A neutral missing platinum atom in BiLiPt (F-43m) was studied in r²SCAN with the RPA's correction, where its energy of a vacancy of Pt with the RPA's correction equals 0.88 eV.